Calculated properties

[HSE06 with spin-orbit coupling where it matters, averaged at 300 K, over all directions] Cd2GeSiP4 in I-4, #82: HSE06 mean hole effective mass m_h* = 0.42 m0
[HSE06 with spin-orbit coupling where it matters, averaged at 300 K, over all directions] CdGeP2 chalcopyrite: HSE06 mean hole effective mass m_h* = 0.34 m0
[HSE06 with spin-orbit coupling where it matters, averaged at 300 K, over all directions] Ca3Zn2P4 in C2/m, #12: HSE06 mean hole effective mass m_h* = 0.32 m0
[HSE06 with spin-orbit coupling where it matters, averaged at 300 K, over all directions] Ge2TeSe in R-3m: HSE06 mean hole effective mass m_h* = 0.04 m0
[HSE06 with spin-orbit coupling where it matters, averaged at 300 K, over all directions] GaAlAsP in I212121, #24: HSE06 mean hole effective mass m_h* = 0.55 m0
[HSE06 with spin-orbit coupling where it matters, averaged at 300 K, over all directions] In2SbP in I-42d, #122: HSE06 mean hole effective mass m_h* = 0.35 m0
[HSE06 with spin-orbit coupling where it matters, averaged at 300 K, over all directions] Ge8Te7Se in R3m, #160: HSE06 mean hole effective mass m_h* = 0.23 m0
[HSE06 with spin-orbit coupling where it matters, averaged at 300 K, over all directions] Hg2BeTe3 in Cmc21: HSE06 mean hole effective mass m_h* = 0.34 m0
[HSE06 with spin-orbit coupling where it matters, averaged at 300 K, over all directions] CuGeAsS in Pmn21, #31, carriers: holes: HSE06 mean hole effective mass m_h* = 0.42 m0
[HSE06 with spin-orbit coupling where it matters, averaged at 300 K, over all directions] Pb4SnTeS4 in R3m: HSE06 mean hole effective mass m_h* = 0.11 m0
[HSE06 with spin-orbit coupling where it matters, averaged at 300 K, over all directions] Ag2SiS3 in P21/c, #14: HSE06 mean hole effective mass m_h* = 1.97 m0
[HSE06 with spin-orbit coupling where it matters, averaged at 300 K, over all directions] AlSiTe in R-3m: HSE06 mean hole effective mass m_h* = 0.55 m0
[HSE06 with spin-orbit coupling where it matters, averaged at 300 K, over all directions] CdBe4Te5 in I-4m2, #119: HSE06 mean hole effective mass m_h* = 0.45 m0
[HSE06 with spin-orbit coupling where it matters, averaged at 300 K, over all directions] gudmundite (FeSbS): HSE06 mean hole effective mass m_h* = 0.73 m0
[HSE06 with spin-orbit coupling where it matters, averaged at 300 K, over all directions] Zn2Ge2AsP3 in C2, #5: HSE06 mean hole effective mass m_h* = 0.40 m0
[HSE06 with spin-orbit coupling where it matters, averaged at 300 K, over all directions] Tl2CdSnTe4 in I-42m, #121: HSE06 mean hole effective mass m_h* = 0.49 m0
[HSE06 with spin-orbit coupling where it matters, averaged at 300 K, over all directions] Ag2Al2Te3Se in C2, #5: HSE06 mean hole effective mass m_h* = 0.53 m0
[HSE06 with spin-orbit coupling where it matters, averaged at 300 K, over all directions] Ag2HgSiTeSe3 in Cm: HSE06 mean hole effective mass m_h* = 0.68 m0